Ba5Sn4O13 (Ruddlesden-Popper), I4/mmm, fully optimized at zero pressure, axes referred to the Ruddlesden-Popper aristotype, a ≤ b by PBEsol on r2SCAN+rVV10 geometries (remark: this method missed its lab check) => electronic dielectric constant along a 4.73, b-axis optical permittivity 4.73, c-axis electronic dielectric constant 4.75
anatase-type TiO2–HfO2 superlattice with (100) stacking, 3/1 SL, fully relaxed, P21/m, a, b, c as in undistorted anatase by DFT-PBEsol (remark: the same calculation in PBEsol on the r2SCAN+rVV10 structure missed its lab check) => electronic dielectric constant along a 6.18, b-axis optical permittivity 5.99, c-axis electronic dielectric constant 5.61
perovskite (KTaO3)_8 containing 1 substitutional Nb at Ta positions, sp. gr. R3m, zero applied stress, pseudo-cubic basis with c ≥ b ≥ a by DFT-PBEsol (remark: the same calculation in PBEsol on the r2SCAN+rVV10 structure missed its lab check) => electronic dielectric constant along a 5.53, b-axis optical permittivity 5.53, c-axis electronic dielectric constant 5.53
perovskite BaTiO3 with 4 Na for Ba and 4 Nb for Ti in 8 formula units, one quasi-random cell, stress-free, space group Cc, pseudocubic axes a ≤ b ≤ c by DFT (LDA) (remark: the same calculation in PBEsol on the r2SCAN+rVV10 structure missed its lab check) => electronic dielectric constant along a 5.96, b-axis optical permittivity 5.77, c-axis electronic dielectric constant 5.77